DFT results

HfVI₆ (space group P-31m, #162) was studied in r2SCAN+U+rVV10, where its electron density of states mass equals 4.8 m_e, its effective density of conduction states at 300 K equals 2.6e+20 per cm³, its distance to the next conduction band of its spin equals 0.22 eV, its hole mass equals 8.6 m_e, its hole density of states mass equals 12 m_e and its effective density of valence states at 300 K equals 1e+21 per cm³.
Within r2SCAN+rVV10, C₁₇H₁₆BrNO (space group P2₁, #4) is found to have an electron density of states mass of 3.1 m_e, an effective density of conduction states at 300 K of 1.4e+20 per cm³, a distance to the next conduction band of 0.01 eV, a hole mass of 8.0 m_e, a hole density of states mass of 5.3 m_e and an effective density of valence states at 300 K of 3.1e+20 per cm³.